With PET-MAD-S 1.6 (machine-learned potential), we obtain for TlScCdF6 (P312) a formation energy of -3.15 eV atom⁻¹.
Calculations on KAgC<sub>2</sub> (P4/mmm, No. 123) with PBEsol yield a formation energy of 0.44 eV atom⁻¹.
With r2SCAN, we obtain for Ca<sub>3</sub>S<sub>2</sub>BrCl (Cm, No. 8) a formation energy of -2.47 eV atom⁻¹.
Calculations on ScHf3Nb2 (P-62m) with rev-vdW-DF2 yield a formation energy of 0.13 eV atom⁻¹.
With PBEsol, we obtain for Ba<sub>6</sub>ZrS<sub>8</sub> (Fm-3m, No. 225) a formation energy of -2.05 eV atom⁻¹.
With vdW-DF2, we obtain for ThOHI (R-3m, No. 166) a formation energy of -2.37 eV atom⁻¹.
Calculations on ZnHfN<sub>2</sub> (R-3m, No. 166) with PBEsol yield a formation energy of -1.02 eV atom⁻¹.
With SG4, we obtain for BeZn<sub>3</sub>S<sub>4</sub> (I-42m, No. 121) a formation energy of -0.80 eV atom⁻¹.
Calculations on Rb<sub>4</sub>HgP<sub>2</sub> (R-3m, No. 166) with GAM yield a formation energy of -0.14 eV atom⁻¹.
Calculations on BaPdSb<sub>2</sub> (Cmcm, No. 63) with PBEsol yield a formation energy of -0.84 eV atom⁻¹.
Calculations on HfTiMoCu (P4mm, No. 99) with r2SCAN yield a formation energy of -0.12 eV atom⁻¹.
Calculations on Na<sub>3</sub>AlAsP (C2/m, No. 12) with PBEsol yield a formation energy of -0.50 eV atom⁻¹.
Calculations on SbGeSi6 (R3) with optB88-vdW (remark: doubtful: it includes the strain energy of another functional's geometry) yield a formation energy of 0.25 eV atom⁻¹.
Calculations on In<sub>2</sub>At<sub>3</sub> (I4<sub>1</sub>/amd, No. 141) with LDA yield a formation energy of -0.41 eV atom⁻¹.
With SCAN, we obtain for FePt<sub>2</sub>Ni (P4/mmm, No. 123) (remark: doubtful: it includes the strain energy of another functional's geometry) a formation energy of -0.39 eV atom⁻¹.
With r2SCAN, we obtain for Sr<sub>3</sub>Al<sub>2</sub>MoO<sub>9</sub> (P-3m1, No. 164) a formation energy of -3.07 eV atom⁻¹.
With PET-OMat-S (machine-learned potential), we obtain for Cu<sub>2</sub>Co<sub>2</sub>PtNi (P4/mmm, No. 123) a formation energy of 0.06 eV atom⁻¹.
Calculations on InGa3AlSb5 (R3m) with PBEsol yield a formation energy of -0.10 eV atom⁻¹.
Calculations on Ge<sub>4</sub>SnS<sub>3</sub>Se<sub>2</sub> (Imm2, No. 44) with HSE06 yield a formation energy of -0.18 eV atom⁻¹.
With PBEsol, we obtain for Al<sub>6</sub>P<sub>3</sub>AsSb<sub>2</sub> (P3m1, No. 156) a formation energy of -0.34 eV atom⁻¹.
Calculations on Mg<sub>2</sub>AgInTe<sub>4</sub> (I-42m, No. 121) with PBEsol yield a formation energy of -0.51 eV atom⁻¹.
Calculations on SnPbCl<sub>4</sub> (P-1, No. 2) with PBEsol yield a formation energy of -1.13 eV atom⁻¹.
Calculations on BiSbSSe<sub>2</sub> (C2/m, No. 12) with r2SCAN+D3(BJ) yield a formation energy of -0.36 eV atom⁻¹.
Calculations on Rh<sub>3</sub>Al (I4/mmm, No. 139) with SCAN (remark: doubtful: it includes the strain energy of another functional's geometry) yield a formation energy of -0.58 eV atom⁻¹.
Calculations on Ag<sub>4</sub>Cu (I4/mmm, No. 139) with HSE06 yield a formation energy of 0.03 eV atom⁻¹.
With BEEF-vdW, we obtain for ScPt<sub>6</sub>Zn (P4/mmm, No. 123) a formation energy of -0.68 eV atom⁻¹.
Calculations on Cd2HgSeTe2 (Cm) with MACE-MPA-0 (machine-learned potential) yield a formation energy of -0.42 eV atom⁻¹.
Calculations on Ba<sub>4</sub>Tl<sub>3</sub>InBi<sub>4</sub> (Cm, No. 8) with PBEsol yield a formation energy of -0.61 eV atom⁻¹.
Calculations on KNa<sub>3</sub>S<sub>2</sub> (P-4m2, No. 115) with LDA (remark: doubtful: it includes the strain energy of another functional's geometry) yield a formation energy of -1.12 eV atom⁻¹.
With HSE06, we obtain for MgAu<sub>2</sub>Al (P4/mmm, No. 123) a formation energy of -0.47 eV atom⁻¹.
With HSE06, we obtain for SrThF<sub>6</sub> (Fm-3m, No. 225) a formation energy of -4.19 eV atom⁻¹.
Calculations on ZnCd<sub>4</sub>SSe<sub>4</sub> (Imm2, No. 44) with PET-MAD-S 1.6 (machine-learned potential) yield a formation energy of -0.79 eV atom⁻¹.